First-principles data

## CaTi2O5 [Pmmn]
HSE06, on the structure from r2SCAN+rVV10 results
ε∞ (HSE06): 3.78

## tetragonal GeO₄Si [I4̄, No. 82]
an optimally tuned hybrid (PBE-based) results
tuned short-range Hartree–Fock exchange fraction: 35.4 %
mean-square spread of the Wannier orbital chosen for optimal tuning: 1.45 Å²

## tetragonal AlIn₂P₃ [I4̄m2, No. 119]
PBEsol, with HSE06's band energies results
density-of-states-mass-weighted electron mobility: 110 cm2/V·s
electron mobility along the c axis of a tetragonal, trigonal or hexagonal crystal: 1600 cm2/V·s

## tetragonal titanium(III) oxyfluoride [P4/mmm, No. 123]
DFT (LDA) results
compression modulus: 224 GPa

## orthorhombic As₂MgSn₂ (130) surface [Cmc2₁, No. 36]
r2SCAN+rVV10 results
surface formation energy: 0.59 J/m^2

## monoclinic IrMoO₆ [P2₁/c, No. 14]
Meep, on r2SCAN results
polarization extinction ratio (PER) of the wire grid at 365 nm: 9.5 dB
TM transmittance of the wire-grid polarizer at 365 nm: 66 %

## Pd6Si [Cmcm]
DFT-r2SCAN results
formation energy from the elements: -0.31 eV per atom

## chalcopyrite cadmium silicon arsenide
DFT-r2SCAN results
volumetric mass density: 5.04 g cm⁻³
signed distance to the hull of all other phases (positive above): -48 meV atom⁻¹
cohesion energy: 3.07 eV per atom
expt.: density = 5.12 g/cm³ (chalcopyrite, 298 K, X-ray)